{"compound": "Rh monomer on bare AlN(10-10)", "method": "transition-state theory on r2SCAN+rVV10", "remark": "this method missed its lab check on barriers", "per-path rate constant for hopping in the lowest-barrier direction at 25 °C [s⁻¹]": 330000, "per-path rate constant for hopping in the lowest-barrier direction at 100 °C [s⁻¹]": 7.7e+06, "per-path rate constant for hopping in the lowest-barrier direction at 250 °C [s⁻¹]": 2.8e+08, "per-path rate constant for hopping in the lowest-barrier direction at 400 °C [s⁻¹]": 2.1e+09}
{"compound": "lone W adatom on an Ru-doped W(110) surface (1/4 of top-layer sites substituted)", "method": "transition-state theory on PBEsol with r2SCAN+rVV10's prefactor", "remark": "not checked against measurements; the added element's arrangement is assumed", "per-path rate constant for hopping in the lowest-barrier direction at 25 °C [s⁻¹]": 7.3e-11, "per-path rate constant for hopping in the lowest-barrier direction at 100 °C [s⁻¹]": 2.4e-06, "per-path rate constant for hopping in the lowest-barrier direction at 250 °C [s⁻¹]": 0.34, "per-path rate constant for hopping in the lowest-barrier direction at 400 °C [s⁻¹]": 240}
{"compound": "isolated Ru adatom on 2 ML of pseudomorphic W on Ta(110)", "method": "transition-state theory on r2SCAN+rVV10", "remark": "not checked against measurements; the added element's arrangement is assumed", "per-path rate constant for hopping in the lowest-barrier direction at 25 °C [s⁻¹]": 0.013, "per-path rate constant for hopping in the lowest-barrier direction at 100 °C [s⁻¹]": 8.5, "per-path rate constant for hopping in the lowest-barrier direction at 250 °C [s⁻¹]": 14000, "per-path rate constant for hopping in the lowest-barrier direction at 400 °C [s⁻¹]": 880000}
{"compound": "lone Rh adatom on Rh(111) strained biaxially by +1.5%", "method": "transition-state theory on RPBE with PBEsol's prefactor", "remark": "not checked against measurements; functionals disagree on its spin; only a scale, as the barrier is under 3 kT", "per-path rate constant for hopping in the lowest-barrier direction at 400 °C [s⁻¹]": 1.7e+11}
{"compound": "a single Ru adatom on TiN(111), with a full layer of F in the places of the next N", "method": "transition-state theory on rev-vdW-DF2 with r2SCAN+rVV10's prefactor", "remark": "the same calculation in r2SCAN+rVV10 missed its lab check on barriers; an idealized termination", "per-path rate constant for hopping in the lowest-barrier direction at 25 °C [s⁻¹]": 1.9e-06, "per-path rate constant for hopping in the lowest-barrier direction at 100 °C [s⁻¹]": 0.0099, "per-path rate constant for hopping in the lowest-barrier direction at 250 °C [s⁻¹]": 170, "per-path rate constant for hopping in the lowest-barrier direction at 400 °C [s⁻¹]": 37000}
{"compound": "single Ni adatom on a monolayer of Ni adopting the in-plane lattice of Cu(100)", "method": "transition-state theory on r2SCAN+rVV10 with PBEsol's prefactor", "remark": "not checked against measurements; the added element's arrangement is assumed", "per-path rate constant for hopping in the lowest-barrier direction at 25 °C [s⁻¹]": 0.037, "per-path rate constant for hopping in the lowest-barrier direction at 100 °C [s⁻¹]": 25, "per-path rate constant for hopping in the lowest-barrier direction at 250 °C [s⁻¹]": 42000, "per-path rate constant for hopping in the lowest-barrier direction at 400 °C [s⁻¹]": 2.6e+06}
{"compound": "a single Mo adatom on bare Si(100), with buckled dimers (p(2×2))", "method": "transition-state theory on r2SCAN+rVV10", "remark": "this method missed its lab check on barriers; it lies within the top layers, so is no ordinary adatom; probably depends on the cell's size; assumes that the spin changes freely along the path", "per-path rate constant for hopping in the lowest-barrier direction at 25 °C [s⁻¹]": 2e-09, "per-path rate constant for hopping in the lowest-barrier direction at 100 °C [s⁻¹]": 5.2e-05, "per-path rate constant for hopping in the lowest-barrier direction at 250 °C [s⁻¹]": 5.6, "per-path rate constant for hopping in the lowest-barrier direction at 400 °C [s⁻¹]": 3500}
{"compound": "individual N atom on the (111) surface of Ag", "method": "transition-state theory on r2SCAN+rVV10", "remark": "this method missed its lab check on barriers", "per-path rate constant for hopping in the lowest-barrier direction at 25 °C [s⁻¹]": 1.7e+08, "per-path rate constant for hopping in the lowest-barrier direction at 100 °C [s⁻¹]": 1.5e+09, "per-path rate constant for hopping in the lowest-barrier direction at 250 °C [s⁻¹]": 1.8e+10, "per-path rate constant for hopping in the lowest-barrier direction at 400 °C [s⁻¹]": 7.3e+10}